Simulation summary

Compound	Symmetry	Theory	G_Hill [GPa]	Young's modulus (Voigt–Reuss–Hill average) [GPa]	Maximum zone-centre phonon frequency ω_max of the modelled cell [cm^-1]	ΔE_mix vs. I41md BaPdTe and I41md BaPtTe [meV per atom]	Poisson's ratio (Voigt–Reuss–Hill average)	Isotropic aggregate VP [km/s]
Ba2PdPtTe2	Pc	r²SCAN	24.91	65.69	161.2	1.346	0.318	3.454